First-principles data

Formula; Space group; Functional; ΔE_f [eV per atom]
IrAgRuAl9; P4mm; GGA-PBE; -0.23
ordered In0.25Ga0.25Al0.5P; Pm; PET-OMat-S (machine-learned potential); -0.46